Simulation summary

We ran HSEsol on In2GaAl2Sb5 [R3m] and found that its calculated smallest direct gap is 0.596 eV.